crystal	case	method	remark	result
gaseous Ti(NMe2)3(SMe)	name: tris(dimethylamido)(methanethiolato)titanium	binary-encounter-Bethe (BEB) theory on G0W0 levels//ωB97X-D3(BJ)	not checked against measurements	electron-impact total ionization cross section (TICS) at 8 eV 0.0253 Å²; electron-impact total ionization cross section (TICS) at 10 eV 1.45 Å²; electron-impact total ionization cross section (TICS) at 12 eV 3.46 Å²; electron-impact total ionization cross section (TICS) at 15 eV 7.43 Å²; electron-impact total ionization cross section (TICS) at 20 eV 15.9 Å²; electron-impact total ionization cross section (TICS) at 30 eV 27.7 Å²
gaseous Ni(CO)2(OH2)	name: aquadicarbonylnickel	binary-encounter-Bethe (BEB) theory on G0W0 levels//ωB97X-D3(BJ)	not checked against measurements	electron-impact total ionization cross section (TICS) at 8 eV 0.139 Å²; electron-impact total ionization cross section (TICS) at 10 eV 0.768 Å²; electron-impact total ionization cross section (TICS) at 12 eV 1.36 Å²; electron-impact total ionization cross section (TICS) at 15 eV 2.16 Å²; electron-impact total ionization cross section (TICS) at 20 eV 4.45 Å²; electron-impact total ionization cross section (TICS) at 30 eV 8.23 Å²
gaseous ZrHCl	name: chlorohydridozirconium	binary-encounter-Bethe (BEB) theory on G0W0 levels//ωB97X-D3(BJ)	not checked against measurements	electron-impact total ionization cross section (TICS) at 8 eV 0.170 Å²; electron-impact total ionization cross section (TICS) at 10 eV 0.763 Å²; electron-impact total ionization cross section (TICS) at 12 eV 1.59 Å²; electron-impact total ionization cross section (TICS) at 15 eV 3.49 Å²; electron-impact total ionization cross section (TICS) at 20 eV 5.92 Å²; electron-impact total ionization cross section (TICS) at 30 eV 8.50 Å²
gaseous SnH2(vinyl)	name: dihydrido(vinyl)tin	binary-encounter-Bethe (BEB) theory on G0W0 levels//ωB97X-D3(BJ)	not checked against measurements	electron-impact total ionization cross section (TICS) at 8 eV 0.00586 Å²; electron-impact total ionization cross section (TICS) at 10 eV 0.370 Å²; electron-impact total ionization cross section (TICS) at 12 eV 1.07 Å²; electron-impact total ionization cross section (TICS) at 15 eV 2.66 Å²; electron-impact total ionization cross section (TICS) at 20 eV 5.23 Å²; electron-impact total ionization cross section (TICS) at 30 eV 8.48 Å²
gaseous Fe(CO)4	name: tetracarbonyliron	binary-encounter-Bethe (BEB) theory on Hartree-Fock orbitals with an ωB97M-V threshold	not checked against measurements; a ground state's spin is unsure	electron-impact total ionization cross section (TICS) at 8 eV 0.0200 Å²; electron-impact total ionization cross section (TICS) at 10 eV 0.432 Å²; electron-impact total ionization cross section (TICS) at 12 eV 0.863 Å²; electron-impact total ionization cross section (TICS) at 15 eV 1.44 Å²; electron-impact total ionization cross section (TICS) at 20 eV 2.91 Å²
gaseous Ir(NH3)	name: ammineiridium	binary-encounter-Bethe (BEB) theory on G0W0 levels//ωB97X-D3(BJ)	not checked against measurements	electron-impact total ionization cross section (TICS) at 8 eV 1.01 Å²; electron-impact total ionization cross section (TICS) at 10 eV 3.08 Å²; electron-impact total ionization cross section (TICS) at 12 eV 4.85 Å²; electron-impact total ionization cross section (TICS) at 15 eV 6.94 Å²; electron-impact total ionization cross section (TICS) at 20 eV 9.53 Å²; electron-impact total ionization cross section (TICS) at 30 eV 12.5 Å²
gaseous SnH2(thf)	name: dihydrido(tetrahydrofuran)tin	binary-encounter-Bethe (BEB) theory on G0W0 levels//ωB97X-D3(BJ)	not checked against measurements	electron-impact total ionization cross section (TICS) at 8 eV 0.114 Å²; electron-impact total ionization cross section (TICS) at 10 eV 0.988 Å²; electron-impact total ionization cross section (TICS) at 12 eV 2.19 Å²; electron-impact total ionization cross section (TICS) at 15 eV 4.32 Å²; electron-impact total ionization cross section (TICS) at 20 eV 8.28 Å²; electron-impact total ionization cross section (TICS) at 30 eV 13.7 Å²
gaseous ZrCp(OH)	name: (cyclopentadienyl)(hydroxo)zirconium	binary-encounter-Bethe (BEB) theory on G0W0 levels//ωB97X-D3(BJ)	not checked against measurements	electron-impact total ionization cross section (TICS) at 8 eV 1.02 Å²; electron-impact total ionization cross section (TICS) at 10 eV 2.20 Å²; electron-impact total ionization cross section (TICS) at 12 eV 3.63 Å²; electron-impact total ionization cross section (TICS) at 15 eV 6.15 Å²; electron-impact total ionization cross section (TICS) at 20 eV 10.3 Å²; electron-impact total ionization cross section (TICS) at 30 eV 15.8 Å²
gaseous Ru(CO)2(PF3)	name: dicarbonyl(trifluorophosphine)ruthenium	binary-encounter-Bethe (BEB) theory on G0W0 levels//ωB97X-D3(BJ)	not checked against measurements	electron-impact total ionization cross section (TICS) at 8 eV 0.0205 Å²; electron-impact total ionization cross section (TICS) at 10 eV 0.634 Å²; electron-impact total ionization cross section (TICS) at 12 eV 1.58 Å²; electron-impact total ionization cross section (TICS) at 15 eV 2.91 Å²; electron-impact total ionization cross section (TICS) at 20 eV 5.95 Å²; electron-impact total ionization cross section (TICS) at 30 eV 11.4 Å²
gaseous La(iPrCp)2	name: bis(isopropylcyclopentadienyl)lanthanum	binary-encounter-Bethe (BEB) theory on G0W0 levels//ωB97X-D3(BJ)	not checked against measurements	electron-impact total ionization cross section (TICS) at 8 eV 2.29 Å²; electron-impact total ionization cross section (TICS) at 10 eV 4.85 Å²; electron-impact total ionization cross section (TICS) at 12 eV 7.34 Å²; electron-impact total ionization cross section (TICS) at 15 eV 13.3 Å²; electron-impact total ionization cross section (TICS) at 20 eV 24.0 Å²; electron-impact total ionization cross section (TICS) at 30 eV 38.7 Å²
gaseous ZnCp	name: (cyclopentadienyl)zinc	binary-encounter-Bethe (BEB) theory on G0W0 levels//ωB97X-D3(BJ)	not checked against measurements	electron-impact total ionization cross section (TICS) at 8 eV 0.0295 Å²; electron-impact total ionization cross section (TICS) at 10 eV 0.815 Å²; electron-impact total ionization cross section (TICS) at 12 eV 1.79 Å²; electron-impact total ionization cross section (TICS) at 15 eV 3.42 Å²; electron-impact total ionization cross section (TICS) at 20 eV 6.42 Å²; electron-impact total ionization cross section (TICS) at 30 eV 10.8 Å²
gaseous InH(NEt2)	name: (diethylamido)hydridoindium	binary-encounter-Bethe (BEB) theory on G0W0 levels//ωB97X-D3(BJ)	not checked against measurements	electron-impact total ionization cross section (TICS) at 8 eV 0.0872 Å²; electron-impact total ionization cross section (TICS) at 10 eV 0.807 Å²; electron-impact total ionization cross section (TICS) at 12 eV 1.65 Å²; electron-impact total ionization cross section (TICS) at 15 eV 3.79 Å²; electron-impact total ionization cross section (TICS) at 20 eV 8.04 Å²; electron-impact total ionization cross section (TICS) at 30 eV 14.0 Å²
gaseous Cu(CO)2	name: dicarbonylcopper	binary-encounter-Bethe (BEB) theory on G0W0 levels//ωB97X-D3(BJ)	not checked against measurements	electron-impact total ionization cross section (TICS) at 8 eV 0.407 Å²; electron-impact total ionization cross section (TICS) at 10 eV 0.758 Å²; electron-impact total ionization cross section (TICS) at 12 eV 1.12 Å²; electron-impact total ionization cross section (TICS) at 15 eV 1.77 Å²; electron-impact total ionization cross section (TICS) at 20 eV 3.46 Å²; electron-impact total ionization cross section (TICS) at 30 eV 6.29 Å²
gaseous Mo(CO)2(NO)	name: dicarbonyl(nitrosyl)molybdenum	binary-encounter-Bethe (BEB) theory on G0W0 levels//ωB97X-D3(BJ)	not checked against measurements	electron-impact total ionization cross section (TICS) at 8 eV 0.122 Å²; electron-impact total ionization cross section (TICS) at 10 eV 0.953 Å²; electron-impact total ionization cross section (TICS) at 12 eV 1.98 Å²; electron-impact total ionization cross section (TICS) at 15 eV 3.30 Å²; electron-impact total ionization cross section (TICS) at 20 eV 6.39 Å²; electron-impact total ionization cross section (TICS) at 30 eV 10.9 Å²
gaseous Ru(dmpd)	name: (2,4-dimethylpentadienyl)ruthenium	binary-encounter-Bethe (BEB) theory on G0W0 levels//ωB97X-D3(BJ)	not checked against measurements	electron-impact total ionization cross section (TICS) at 8 eV 0.783 Å²; electron-impact total ionization cross section (TICS) at 10 eV 2.38 Å²; electron-impact total ionization cross section (TICS) at 12 eV 4.26 Å²; electron-impact total ionization cross section (TICS) at 15 eV 7.62 Å²; electron-impact total ionization cross section (TICS) at 20 eV 13.6 Å²; electron-impact total ionization cross section (TICS) at 30 eV 21.6 Å²
gaseous ZnEt2(PMe3)	name: diethyl(trimethylphosphine)zinc	binary-encounter-Bethe (BEB) theory on G0W0 levels//ωB97X-D3(BJ)	not checked against measurements	electron-impact total ionization cross section (TICS) at 8 eV 0.0214 Å²; electron-impact total ionization cross section (TICS) at 10 eV 0.746 Å²; electron-impact total ionization cross section (TICS) at 12 eV 1.71 Å²; electron-impact total ionization cross section (TICS) at 15 eV 4.76 Å²; electron-impact total ionization cross section (TICS) at 20 eV 11.0 Å²; electron-impact total ionization cross section (TICS) at 30 eV 19.8 Å²
gaseous TaMeCl	name: chloro(methyl)tantalum	binary-encounter-Bethe (BEB) theory on G0W0 levels//ωB97X-D3(BJ)	not checked against measurements; a ground state's spin is unsure	electron-impact total ionization cross section (TICS) at 8 eV 0.163 Å²; electron-impact total ionization cross section (TICS) at 10 eV 0.875 Å²; electron-impact total ionization cross section (TICS) at 12 eV 1.76 Å²; electron-impact total ionization cross section (TICS) at 15 eV 3.78 Å²; electron-impact total ionization cross section (TICS) at 20 eV 6.93 Å²; electron-impact total ionization cross section (TICS) at 30 eV 10.6 Å²
gaseous Mo(CO)(CNMe)	name: carbonyl(methyl isocyanide)molybdenum	binary-encounter-Bethe (BEB) theory on G0W0 levels//ωB97X-D3(BJ)	not checked against measurements; a ground state's spin is unsure	electron-impact total ionization cross section (TICS) at 8 eV 0.813 Å²; electron-impact total ionization cross section (TICS) at 10 eV 2.28 Å²; electron-impact total ionization cross section (TICS) at 12 eV 3.56 Å²; electron-impact total ionization cross section (TICS) at 15 eV 5.78 Å²; electron-impact total ionization cross section (TICS) at 20 eV 9.57 Å²; electron-impact total ionization cross section (TICS) at 30 eV 14.4 Å²
gaseous Pt(CO)3(PMe3)	name: tricarbonyl(trimethylphosphine)platinum	binary-encounter-Bethe (BEB) theory on G0W0 levels//ωB97X-D3(BJ)	not checked against measurements	electron-impact total ionization cross section (TICS) at 8 eV 0.0811 Å²; electron-impact total ionization cross section (TICS) at 10 eV 0.990 Å²; electron-impact total ionization cross section (TICS) at 12 eV 2.22 Å²; electron-impact total ionization cross section (TICS) at 15 eV 4.62 Å²; electron-impact total ionization cross section (TICS) at 20 eV 10.7 Å²; electron-impact total ionization cross section (TICS) at 30 eV 19.9 Å²
gaseous Si(NH2)3	name: triamidosilicon	binary-encounter-Bethe (BEB) theory on G0W0 levels//ωB97X-D3(BJ)	not checked against measurements	electron-impact total ionization cross section (TICS) at 8 eV 0.165 Å²; electron-impact total ionization cross section (TICS) at 10 eV 0.494 Å²; electron-impact total ionization cross section (TICS) at 12 eV 1.31 Å²; electron-impact total ionization cross section (TICS) at 15 eV 2.67 Å²; electron-impact total ionization cross section (TICS) at 20 eV 5.18 Å²; electron-impact total ionization cross section (TICS) at 30 eV 8.76 Å²
gaseous Sn(iPr)(NMe2)3	name: tris(dimethylamido)(isopropyl)tin	binary-encounter-Bethe (BEB) theory on G0W0 levels//ωB97X-D3(BJ)	not checked against measurements	electron-impact total ionization cross section (TICS) at 8 eV 0.0675 Å²; electron-impact total ionization cross section (TICS) at 10 eV 1.10 Å²; electron-impact total ionization cross section (TICS) at 12 eV 2.60 Å²; electron-impact total ionization cross section (TICS) at 15 eV 6.37 Å²; electron-impact total ionization cross section (TICS) at 20 eV 15.3 Å²; electron-impact total ionization cross section (TICS) at 30 eV 28.0 Å²
gaseous In(C5Me5)Me	name: methyl(pentamethylcyclopentadienyl)indium	binary-encounter-Bethe (BEB) theory on G0W0 levels//ωB97X-D3(BJ)	not checked against measurements	electron-impact total ionization cross section (TICS) at 8 eV 0.582 Å²; electron-impact total ionization cross section (TICS) at 10 eV 2.04 Å²; electron-impact total ionization cross section (TICS) at 12 eV 3.64 Å²; electron-impact total ionization cross section (TICS) at 15 eV 7.36 Å²; electron-impact total ionization cross section (TICS) at 20 eV 15.3 Å²; electron-impact total ionization cross section (TICS) at 30 eV 26.2 Å²
gaseous YBr	name: yttrium monobromide	binary-encounter-Bethe (BEB) theory on G0W0 levels//ωB97X-D3(BJ)	not checked against measurements	electron-impact total ionization cross section (TICS) at 8 eV 1.07 Å²; electron-impact total ionization cross section (TICS) at 10 eV 2.29 Å²; electron-impact total ionization cross section (TICS) at 12 eV 3.63 Å²; electron-impact total ionization cross section (TICS) at 15 eV 5.78 Å²; electron-impact total ionization cross section (TICS) at 20 eV 8.13 Å²; electron-impact total ionization cross section (TICS) at 30 eV 10.2 Å²
gaseous La(NHMe)3	name: tris(methylamido)lanthanum	binary-encounter-Bethe (BEB) theory on G0W0 levels//ωB97X-D3(BJ)	not checked against measurements	electron-impact total ionization cross section (TICS) at 8 eV 0.0813 Å²; electron-impact total ionization cross section (TICS) at 10 eV 1.28 Å²; electron-impact total ionization cross section (TICS) at 12 eV 3.02 Å²; electron-impact total ionization cross section (TICS) at 15 eV 5.80 Å²; electron-impact total ionization cross section (TICS) at 20 eV 11.0 Å²; electron-impact total ionization cross section (TICS) at 30 eV 18.2 Å²
gaseous Zn(NEt2)	name: (diethylamido)zinc	binary-encounter-Bethe (BEB) theory on G0W0 levels//ωB97X-D3(BJ)	not checked against measurements	electron-impact total ionization cross section (TICS) at 8 eV 0.112 Å²; electron-impact total ionization cross section (TICS) at 10 eV 0.806 Å²; electron-impact total ionization cross section (TICS) at 12 eV 1.49 Å²; electron-impact total ionization cross section (TICS) at 15 eV 3.30 Å²; electron-impact total ionization cross section (TICS) at 20 eV 6.91 Å²; electron-impact total ionization cross section (TICS) at 30 eV 12.2 Å²
gaseous Fe(C2Me2)(CO)4	name: (2-butyne)tetracarbonyliron	binary-encounter-Bethe (BEB) theory on G0W0 levels//ωB97X-D3(BJ)	not checked against measurements	electron-impact total ionization cross section (TICS) at 8 eV 0.0227 Å²; electron-impact total ionization cross section (TICS) at 10 eV 0.628 Å²; electron-impact total ionization cross section (TICS) at 12 eV 1.56 Å²; electron-impact total ionization cross section (TICS) at 15 eV 2.96 Å²; electron-impact total ionization cross section (TICS) at 20 eV 7.79 Å²; electron-impact total ionization cross section (TICS) at 30 eV 15.9 Å²
gaseous Zr(NH2)3	name: triamidozirconium	binary-encounter-Bethe (BEB) theory on G0W0 levels//ωB97X-D3(BJ)	not checked against measurements	electron-impact total ionization cross section (TICS) at 8 eV 0.659 Å²; electron-impact total ionization cross section (TICS) at 10 eV 1.33 Å²; electron-impact total ionization cross section (TICS) at 12 eV 2.51 Å²; electron-impact total ionization cross section (TICS) at 15 eV 4.47 Å²; electron-impact total ionization cross section (TICS) at 20 eV 7.56 Å²; electron-impact total ionization cross section (TICS) at 30 eV 11.4 Å²
gaseous Sn(OMe)	name: methoxotin	binary-encounter-Bethe (BEB) theory on G0W0 levels//ωB97X-D3(BJ)	not checked against measurements	electron-impact total ionization cross section (TICS) at 8 eV 0.373 Å²; electron-impact total ionization cross section (TICS) at 10 eV 0.929 Å²; electron-impact total ionization cross section (TICS) at 12 eV 1.70 Å²; electron-impact total ionization cross section (TICS) at 15 eV 2.93 Å²; electron-impact total ionization cross section (TICS) at 20 eV 5.04 Å²; electron-impact total ionization cross section (TICS) at 30 eV 7.66 Å²
gaseous ScMe2	name: dimethylscandium	binary-encounter-Bethe (BEB) theory on G0W0 levels//ωB97X-D3(BJ)	not checked against measurements	electron-impact total ionization cross section (TICS) at 8 eV 0.371 Å²; electron-impact total ionization cross section (TICS) at 10 eV 1.02 Å²; electron-impact total ionization cross section (TICS) at 12 eV 1.95 Å²; electron-impact total ionization cross section (TICS) at 15 eV 3.66 Å²; electron-impact total ionization cross section (TICS) at 20 eV 6.38 Å²; electron-impact total ionization cross section (TICS) at 30 eV 9.72 Å²
gaseous VBr	name: vanadium monobromide	binary-encounter-Bethe (BEB) theory on G0W0 levels//ωB97X-D3(BJ)	not checked against measurements	electron-impact total ionization cross section (TICS) at 8 eV 0.0515 Å²; electron-impact total ionization cross section (TICS) at 10 eV 0.464 Å²; electron-impact total ionization cross section (TICS) at 12 eV 1.61 Å²; electron-impact total ionization cross section (TICS) at 15 eV 3.34 Å²; electron-impact total ionization cross section (TICS) at 20 eV 5.44 Å²; electron-impact total ionization cross section (TICS) at 30 eV 7.80 Å²
gaseous Ti(OEt)2	name: diethoxotitanium	binary-encounter-Bethe (BEB) theory on G0W0 levels//ωB97X-D3(BJ)	not checked against measurements	electron-impact total ionization cross section (TICS) at 8 eV 0.215 Å²; electron-impact total ionization cross section (TICS) at 10 eV 0.579 Å²; electron-impact total ionization cross section (TICS) at 12 eV 1.51 Å²; electron-impact total ionization cross section (TICS) at 15 eV 3.48 Å²; electron-impact total ionization cross section (TICS) at 20 eV 7.70 Å²; electron-impact total ionization cross section (TICS) at 30 eV 13.8 Å²
gaseous Ru(C6H6)(C4H6)	name: (benzene)(butadiene)ruthenium	binary-encounter-Bethe (BEB) theory on G0W0 levels//ωB97X-D3(BJ)	not checked against measurements	electron-impact total ionization cross section (TICS) at 8 eV 0.449 Å²; electron-impact total ionization cross section (TICS) at 10 eV 2.15 Å²; electron-impact total ionization cross section (TICS) at 12 eV 4.26 Å²; electron-impact total ionization cross section (TICS) at 15 eV 8.27 Å²; electron-impact total ionization cross section (TICS) at 20 eV 15.3 Å²; electron-impact total ionization cross section (TICS) at 30 eV 25.0 Å²